DFT results

With MVS, we obtain for substitutional Au on the Pt site (Au<sub>Pt</sub>) in L12 AlPt<sub>3</sub> (site fraction 1/24) a N(E) within ~0.4 eV of E<sub>F</sub> of 0.574 states/eV per atom.

Calculations on a neutral Nb vacancy (site 3 of 3) in TaNb3VN5 [P3m1] (40-atom cell) with r2SCAN+D3(BJ) yield a N(E) within ~0.4 eV of E<sub>F</sub> of 0.221 states/eV per atom.

With HSE12s, we obtain for substitutional Zr on the Hf site (Zr<sub>Hf</sub>) in hexagonal Cr<sub>3</sub>Hf<sub>2</sub>Si [#194] (site fraction 1/12) a N(E) within ~0.4 eV of E<sub>F</sub> of 0.660 states/eV per atom.

With DFT (PBEsol), we obtain for substitutional Mg on the Ag site (Mg<sub>Ag</sub>) in tetragonal AgCa<sub>3</sub>Pd<sub>2</sub> [#123] (site fraction 1/4) a N(E) within ~0.4 eV of E<sub>F</sub> of 0.415 states/eV per atom.

With HISS, we obtain for cubic HfK<sub>2</sub>NbO<sub>6</sub> [#225] a N(E) within ~0.4 eV of E<sub>F</sub> of 0.385 states/eV per atom.

Calculations on substitutional As on the Si site (As<sub>Si</sub>) in tetragonal Au<sub>2</sub>Si<sub>2</sub>Y [#139] (site fraction 1/10) with HSE06 hybrid DFT yield a N(E) within ~0.4 eV of E<sub>F</sub> of 0.186 states/eV per atom.

With DFT (PBEsol), we obtain for substitutional Zr on the Ta site (Zr<sub>Ta</sub>) in monoclinic Al<sub>4</sub>NbNi<sub>2</sub>Ta [#8] (site fraction 1/4) a N(E) within ~0.4 eV of E<sub>F</sub> of 0.654 states/eV per atom.

With HSE06 hybrid DFT, we obtain for a neutral Al-on-Ni antisite defect (Al<sub>Ni</sub>) (next to 8 Al) in tetragonal Al<sub>5</sub>CuIrNi<sub>3</sub> [#99] (supercell of 40 atoms) a N(E) within ~0.4 eV of E<sub>F</sub> of 0.201 states/eV per atom.

With r2SCAN+rVV10, we obtain for substitutional Y on the Ba site (Y<sub>Ba</sub>) (site 2 of 2) in hexagonal BaFeO<sub>3</sub> (site fraction 1/6) a N(E) within ~0.4 eV of E<sub>F</sub> of 0.203 states/eV per atom, a spin polarization near E<sub>F</sub> of -75.36 %, a net spin magnetic moment per cell of 21 μ_B and a maximum site-projected spin moment of 3.808 μ_B.

Calculations on C substituting for N (site 3 of 3) in Nb2Mo3N5 [P-6m2] (1 in 20) with OFR2 yield a N(E) within ~0.4 eV of E<sub>F</sub> of 0.431 states/eV per atom.

With DFT (PBEsol), we obtain for trigonal Bi<sub>3</sub>In<sub>4</sub>SbSn<sub>4</sub> [#156] a N(E) within ~0.4 eV of E<sub>F</sub> of 0.465 states/eV per atom and a formation energy referenced to the P3m1 phases of InSnSb and InSnBi of 2.051 meV per atom.

With r2SCAN meta-GGA, we obtain for TiNbCo8Cu2 [Cm] (remark: doubtful) a N(E) within ~0.4 eV of E<sub>F</sub> of 0.962 states/eV per atom, a spin polarization near E<sub>F</sub> of -44.96 % and a maximum site-projected spin moment of 1.946 μ_B.

Calculations on Al substituting for Si in Mn3Co4Si [I4/mmm] (1 in 4) with r2SCAN meta-GGA yield a N(E) within ~0.4 eV of E<sub>F</sub> of 0.598 states/eV per atom, a spin polarization near E<sub>F</sub> of 63.93 %, a net spin magnetic moment per cell of 51.01 μ_B and a maximum site-projected spin moment of 3.187 μ_B.

Calculations on monoclinic SSe<sub>4</sub>Te<sub>3</sub>Ti<sub>2</sub>Zr<sub>2</sub> [#6] with OFR2 yield a N(E) within ~0.4 eV of E<sub>F</sub> of 0.335 states/eV per atom.

With DFT (PBEsol), we obtain for substitutional Cu on the Mo site (Cu<sub>Mo</sub>) in A15 Mo<sub>3</sub>Si (site fraction 1/24) a N(E) within ~0.4 eV of E<sub>F</sub> of 0.514 states/eV per atom.

With HSE12s, we obtain for substitutional Sn on the Hf site (Sn<sub>Hf</sub>) in cubic CHfN<sub>3</sub>Ti<sub>3</sub> [#221] (site fraction 1/4) a N(E) within ~0.4 eV of E<sub>F</sub> of 0.312 states/eV per atom.